Calculated properties

With rev-vdW-DF2, we obtain for AuRu$_2$Sc$_3$ (space group No. 65) a density of states N(E) averaged over approximately E$_F$ ± 0.2 eV of 0.321 states/eV per atom.

Calculations on Hf3NbN3 (space group R3m) with r²SCAN+D3(BJ)-ATM yield a density of states N(E) averaged over approximately E$_F$ ± 0.2 eV of 0.380 states/eV per atom.

With DFT (r2SCAN), we obtain for HfMoPdTi (space group No. 99) a density of states N(E) averaged over approximately E$_F$ ± 0.2 eV of 0.623 states/eV per atom, an average electron speed at the Fermi level of 3.959 10⁵ m/s, an orientationally averaged unscreened plasma frequency of 4.380 eV, an ab-plane unscreened plasma frequency of 4.662 eV, a c-axis unscreened plasma energy of 3.750 eV and a bulk resistivity × MFP, directional mean of 12.76 10⁻¹⁶ Ω m².

Calculations on AuNiTaTi (space group No. 99) with DFT (LDA) yield a density of states N(E) averaged over approximately E$_F$ ± 0.2 eV of 0.505 states/eV per atom and an average electron speed at the Fermi level of 4.404 10⁵ m/s.